{"formula": "loss of one H atom from adsorbed CH3CH(CH2)CH3 to the surface, forming CH3C(CH2)CH3* and H*, on Al-terminated NiAl(100)", "xc": "rev-vdW-DF2", "remark": "the barrier may be too low, as DFT didn't follow the whole path", "d_TS(C-H), breaking bond [Å]": 2.00, "rigid-slab imaginary frequency at the first-order saddle point, given as a positive number [1/cm]": 253, "q_ads(TS), net Bader charge [e]": -0.90, "ΔZPE‡ (forward) [eV]": -0.14}
{"formula": "reaction Ir(MeCp)(cod)* + O* → Ir(cyclo[CCH2CH2CHCHCH2CH2CH])(MeCp)* + OH* on Ir(211) precovered with 7.7 O per nm²", "case": "1.82 nm² cell, cod: 1,5-cyclooctadiene", "xc": "rev-vdW-DF2", "d_TS(C-H), breaking bond [Å]": 1.56, "H-O bond length in the transition state (forming bond) [Å]": 1.09, "rigid-slab imaginary frequency at the first-order saddle point, given as a positive number [1/cm]": 430, "q_ads(TS), net Bader charge [e]": 0.21, "ΔZPE‡ (forward) [eV]": -0.16}